First-principles data

gas-phase H2NS⁺ production via e⁻ + S(NH2)2 → H2NS⁺ + NH2 + 2e⁻ | CCSD(T)//ωB97X-D3(BJ) (remark: not checked against measurements) | thermochemical threshold energy at 0 K: 11.11 eV
ferroelectric o-phase (Pca21) Hf0.5Zr0.5O2 (001) layer between two grounded W (110) contacts, thickness 8 cation layers, ordered alloy, bcc-W strained to the film's in-plane lattice, single domain, abrupt interfaces, cubic fluorite as the polarization reference, top interface enriched by 1/6 O per outermost cation, polarization pointing up | LDA on r²SCAN+rVV10 geometries (remark: not checked against measurements) | out-of-plane electric field in the film (negative if it opposes the polarization): 1.3 MV/cm
CN adlayer on the Al-terminated Al3Ta(110) surface, slab area 1.4 × 10⁻¹⁴ cm² per cell | r²SCAN+rVV10//rev-vdW-DF2 (remark: not checked against measurements; the surface itself rearranges) | mean formation energy per adsorbate (4.3 per nm², against CH4(g), NH3(g) and H2(g)): 2.38 eV | mean formation energy per adsorbate (5.7 per nm², against CH4(g), NH3(g) and H2(g)): 2.39 eV
Si(100)-(2×1) with two H per dimer, one on each dimer atom, tricarbonyl(2,3-dimethylbutadiene)ruthenium adsorbed, 1.18 nm² of surface per supercell | transition-state theory on ωB97M-V//r²SCAN+rVV10 (remark: not checked against measurements) | log10 of the rate constant of molecular desorption in s⁻¹ (150 °C): 11.0 | log10 of the rate constant of molecular desorption in s⁻¹ (250 °C): 12.4
Si0.5Ge0.5(100), with OH on each dimer's Si and H on its Ge, on alternate sides of the row, O atom (in C2H4O2; bonded to H and C; accepting an H bond from O) of reacted acetic acid (inserted into a surface Ge-Si bond), coverage 0.82 per nm² | r²SCAN ΔSCF on r²SCAN+rVV10 geometries (remark: one random arrangement of the alloy; other products may be lower) | core-level O 1s binding energy (from the vacuum level of the adsorbate-free surface, calibrated to one measured line): 537.59 eV
InGaZnO4 in the amorphous phase, Ga atom (bonded to 4 O; 3.67 Å from the defect) at interstitial H (charge -1; as H on metal; nearest metals Zn at 1.7 Å, Zn at 1.8 Å, Ga at 3.0 Å, Ga at 3.0 Å and Zn at 3.2 Å) | r²SCAN (remark: such values missed their lab check; a learned potential made the glass; usually not the lowest form at this charge) | quadrupole coupling C_Q of ⁷¹Ga: -11.9 MHz | field-gradient asymmetry η: 0.18
4H-SiC, pair made of carbon-site boron and carbon-site nitrogen, 4H phase, 0 charge state, occupying two C sites, one coordinated by 4 Si at 1.89 Å and the other by 4 Si at 1.88–1.90 Å | r²SCAN (remark: such values missed their lab check; the frozen core may make Si's shifts 10 to 20% too large) | initial-state Si 2p binding-energy shift from the perfect crystal (one atom 1.1 Å from the defect's centre): -0.09 eV | initial-state Si 2p binding-energy shift from the perfect crystal (one atom 2.1 Å from the defect's centre): 0.69 eV | initial-state Si 2p binding-energy shift from the perfect crystal (mean over 2 atoms 2.5 Å from the defect's centre): -0.72 eV | initial-state Si 2p binding-energy shift from the perfect crystal (mean over 2 atoms 3.0 Å from the defect's centre): 0.69 eV | initial-state Si 2p binding-energy shift from the perfect crystal (one atom 3.3 Å from the defect's centre): -0.66 eV
monoclinic HfO2 in P2_1/c, No. 14, pair made of oxygen-site nitrogen and a hydrogen interstitial defect, charge +1, spin 1/2, on the O site with 3 Hf at a mean 2.08 Å, about C1 symmetry, nucleus: O with 4 Hf at 2.16 to 2.30 Å and 1 H at 2.38 Å, 2.87 Å from the atom with the most spin | HSE (remark: this charge is never the stable one) | net p spin on the atom (in its PAW sphere): 0.017 electrons
isolated neutral B–I atom pair, lowest-energy electronic solution found, vs. two non-interacting atoms | scalar-relativistic MP2 (remark: not checked against measurements) | interaction energy (1.8 Å apart): -2.853 eV | interaction energy (2 Å apart): -3.747 eV
the reaction C2H5* → C2H4* + H* on Si-terminated C49-TiSi2(021) (axes a < c < b) | rev-vdW-DF2 | C-H distance in the transition state (breaking bond): 1.75 Å | magnitude of the transition state's imaginary frequency (rigid slab): 509 cm-1 | net Bader charge on the adsorbate in the transition state: -1.34 e | zero-point correction to the forward barrier: -0.17 eV
ligand substitution reaction [Ga(NH2OH)(H2O)5]³⁺ + NH2OH → [Ga(NH2OH)2(H2O)4]³⁺ + H2O in water, ligand, in any protonation state: hydroxylamine | ωB97M-V/SMD//B3LYP-D4 with 12 explicit outer waters plus a DLPNO-CCSD(T) correction found without them (remark: the same calculation in ωB97M-V/SMD missed its lab check; the method's mean absolute error on like measurements is 2.3 log units) | log10 of the binding constant at 25 °C: 5.6
reaction Ru(CH3NC(CH3)NCH2)(Me-amd)(CO)2* → Ru(Me-amd)(CO)2* + CH3NC(CH3)NCH2* on Al-terminated RuAl(100), Me-amd: N,N'-dimethylacetamidinate | r²SCAN+rVV10//rev-vdW-DF2 (remark: the same calculation in rev-vdW-DF2 missed its lab check) | activation barrier from the adsorbed reactant: 0.21 eV